Calculated properties

Crystal & Symmetry & System & Functional & ⟨dNN⟩ [Å] & z_max − z_min of the slab's atomic positions [Å] & Minimum nearest-neighbour distance [Å] \\
\hline
HfSiO4 (110) & I41/amd & 11.6 Å thin film & GGA-PBEsol & 1.716 & 11.19 & 1.623 \\
Mn3Pd2Au & Cmmm & (010) surface, 12.0 Å film & GGA-PBEsol & 2.677 & 10.33 & 2.632 \\
B2NP (11-20) & P3m1 & 8.6 Å thin film & GGA-PBEsol & 1.627 & 8.030 & 1.447 \\
Ta2CSe & Imm2 & (010) surface, 6.4 Å film & GGA-PBEsol & 2.211 & 8.118 & 2.056 \\
orthorhombic MgSiN2 & Pna21 & (100) surface, 10.6 Å film & GGA-PBE & 1.794 & 9.082 & 1.657 \\
Ca2SbCl & P3m1 & (11-20) surface, 9.2 Å film & GGA-PBEsol & 2.810 & 7.277 & 2.675 \\
CoPd (11-20) & P-6m2 & 6.6 Å thin film & GGA-PBEsol & 2.421 & 5.442 & 2.290 \\
PtGe2 (010) & Pnnm & 6.2 Å thin film & GGA-PBEsol & 2.466 & 4.610 & 2.465 \\